Ni3Ga3Sn(0001) surface (P-3m1), spin-restricted by r2SCAN -> E_vac − EF 4.41 eV
Ti2Mo2ZnC3(10-10) surface (P6_3/mmc) by r2SCAN -> E_vac − EF 4.18 eV
Pt5Zn3(221) surface (Cmmm) by r2SCAN -> E_vac − EF 5.10 eV
LaNiSi2(131) surface (Cmcm), spin-restricted by r2SCAN -> E_vac − EF 3.47 eV
RhZnAl(110) surface (I4mm) by PBEsol -> E_vac − EF 4.83 eV
Ta3IrAl2(22-41) surface (P6/mmm) by r2SCAN -> E_vac − EF 4.19 eV
Zr15Ge6C10(0001) surface (P-3m1) by r2SCAN -> E_vac − EF 5.08 eV
Ca5Au2Sb (I4/mcm), (001) surface by r2SCAN -> E_vac − EF 3.55 eV